{"compound": "ZrSiC2", "space_group": "P3m1", "method": "DFT-PBEsol", "average volume per atom [Å³/atom]": 13.2}